Simulation summary

Q: What does LDA give for 1T-nickel ditelluride?
A: The density of states within about 0.2 eV of the Fermi level is 0.512 states/eV per atom and the mean Fermi velocity is 6.484 10⁵ m/s.

Task: estimate the GFN1-xTB (tight binding) result for ordered WSe₁.₇₅Te₀.₂₅ (space group P3m1, No. 156) ((0001)-plane biaxial strain: +3%, cell clamped out of plane).
Answer: hole mass (harmonic mean over directions) 0.683 m_e, energy relative to the unstrained cell 20.04 meV/atom and mean in-plane stress, positive in tension 5.325 GPa

Task: estimate the r²SCAN result for ordered Ni₃Ge₀.₅Si₀.₅ (space group P4/mmm, No. 123) (uniaxially strained by +2% along [001], zero transverse strain) (remark: doubtful).
Answer: density of states within about 0.2 eV of the Fermi level 0.505 states/eV per atom

Q: What does r²SCAN give for CuF (space group P63/mmc) (remark: doubtful)?
A: The density of states within about 0.2 eV of the Fermi level is 0.390 states/eV per atom.

Task: estimate the PBE+D3 result for ordered CdS₀.₅Te₀.₅ (space group P-4m2, No. 115) (remark: without LO-TO splitting).
Answer: top optical phonon 234 cm⁻¹

Task: estimate the mBJ result for jadeite (NaAlSi₂O₆) ((001)-plane biaxial strain: +1.5%, cell clamped out of plane).
Answer: hole mass (harmonic mean over directions) 3.485 m_e

Task: estimate the r²SCAN result for Ba4Sc2Co2O9 (space group Fmmm).
Answer: largest spin moment on one atom 2.420 μB

Q: What does PBEsol give for an isolated sheet of NiO (nickel oxide) (uniaxially strained in-plane by +2.4%, normal to a shortest lattice vector)?
A: The density of states within about 0.2 eV of the Fermi level is 0.709 states/eV per atom, the spin polarisation near the Fermi level is -40.31 %, the largest spin moment on one atom is 0.868 μB, the energy relative to the unstrained cell is 6.722 meV/atom and the uniaxial stress, positive in tension is 2.395 N/m.